DFT-HSE06 run on ferroelectric orthorhombic HfO2, V_Hf–Ti_Hf center (remark: Ti_Hf–v_Hf(-4) may not be converged; Ti_Hf–v_Hf can rearrange into a lower defect; v_Hf(-4) may not be converged; v_Hf can rearrange into a lower defect) finished: binding energy of the complex (Ti_Hf⁰ + V_Hf⁴⁻ -> (Ti_Hf-V_Hf)⁴⁻, > 0 is attractive) = 0.55 eV